Computed values

When the band of the N-C stretch of CH2 bonded to C and N (mixed with the N-C stretch of CH3 bonded to N; skeletal bend at Hf bonded to three N and O; 3 modes per cell) at the reacting site after the step Hf(NEtMe)4 → Hf(NEtMe)3* + NEtMe* on bare α-quartz SiO2(0001), closed by siloxane bridges (1.4 nm² cell) is calculated with r²SCAN+rVV10 (remark: such values missed their lab check in r2SCAN+rVV10; the product may have lower forms), the intensity-weighted ⟨ν̃_harm⟩ is 1185 cm^-1.

We ran r²SCAN+rVV10 on the band of the bend of SiH bonded to three Si (6 modes per cell) at the reacting site before the step N-H* + HfCl4 → N-HfCl3* + HCl on Si(100)-(2×1) surface made up of H–Si–Si–NH2 dimers with all NH2 groups on one side of the row (cell area 1.2 nm²) and found that its intensity-weighted ⟨ν̃_harm⟩ is 616 cm^-1 and its harmonic wavenumber after deuteration (H → D) is 455 cm^-1.

When hydrogen in an interstitial position in polar orthorhombic HfO2 (space group Pca21) (charge -1, C1 symmetry, local vibrational mode: the 2nd highest of 3) is calculated with PBEsol at r²SCAN's lattice, the ω_harm (96-site cell, 1 k-point) is 1313 cm^-1.